With r²SCAN, we obtain for B2 PtAl a mean Fermi velocity of 10.70 10⁵ m/s.